Computed values

amorphous InGaZnO4 quenched at 270 K/ps, Zn atom (neighbours O at 1.91, 1.91, 1.97 and 2.05 Å; nearest metal In at 2.93 Å), quenched sample no. 4, free of defects
functional: LAK ΔSCF on r2SCAN geometries
remark: not checked against measurements; a learned potential made the glass
Zn 2p core-level binding energy shift relative to the Zn average in the defect-free film: -0.17 eV